[DFT-LDA] LiSrSb [P4/nmm]: modulus of rigidity (Hill average) = 27.38 GPa, VRH Young's modulus = 66.64 GPa, elastic stiffness constant C11 = 84.55 GPa, elastic stiffness constant C12 = 15.30 GPa, elastic stiffness constant C13 = 26.13 GPa
[r2SCAN meta-GGA] In4GaPSb4 [R3m]: lowest zone-center optical phonon frequency (negative if imaginary) = 27.68 1/cm
[r2SCAN meta-GGA] Ca3Ag2Si [P4/mmm]: density = 4.162 g/cm3, mean distance to the closest neighbouring atom = 3.138 Å, lattice parameter a = 3.611 Å, lattice constant c = 11.14 Å, average nearest-neighbor distance at the 8-coordinate Si site = 3.098 Å
[rVV10] V3PtS3Se5 [P3m1], keeping the Sn3PtS3Se5 lattice: magnetization M = 0.30 μB per atom
[PET-OMat-S (machine-learned potential)] YScC [P2/m], under uniaxial strain of +2.4% in the [010] direction: strain energy = 4.606 meV atom⁻¹, uniaxial tensile stress (negative in compression) = 2.980 GPa
[HSE06 hybrid DFT] HgCd4SeTe4 [R3m], ε_biax = +1.5% in the (0001) plane, all other strains zero: calculated E_gap = 0.74 eV
[r2SCAN meta-GGA] Mg3Zn2In [P4/mmm]: electronic density of states near the Fermi level (within about 0.2 eV) = 0.329 states/eV per atom, Drude ħω_p (rms average over x, y and z) = 8.938 eV, unscreened plasma energy in the basal plane = 8.803 eV, unscreened plasma frequency along c = 9.201 eV, ρ × λ (directional average) = 8.639 10⁻¹⁶ Ω m², bulk resistivity × MFP, basal plane = 8.961 10⁻¹⁶ Ω m²
[r2SCAN meta-GGA] Ta2W2Ti [I4mm]: formation energy per atom = -0.01 eV atom⁻¹